First-principles data

a-InGaZnO₄ (6.9 OH/nm²), surface Ga atom (bonded to 4 O, and to O of the adsorbate; 2.3 Å below the adsorbate-free surface's top heavy atom) beside intact adsorbed MeOH, coverage 0.86 × 10¹⁴ cm⁻² | r2SCAN on r2SCAN+rVV10 geometries (remark: one small patch, and a learned potential made the glass; the surface is metastable, as it has a lower form; at best metastable, as a reacted form is lower) | Bader charge on Ga in the ground state: 1.94 e | Bader charge on Ga in the core-hole state, including the charge of the hole: 2.32 e
GaN (gallium(III) nitride), defect pair of an oxygen dopant on a nitrogen site and a nitrogen monovacancy, charge 0, atom: Ga with 2 N at 2.00 Å, 1 O at 2.20 Å and 1 Ga at 2.65 Å, 1.7 Å from the defect | r²SCAN | ground-state Bader charge of Ga: 0.92 e | change in Ga Bader charge relative to the perfect crystal: -0.69 e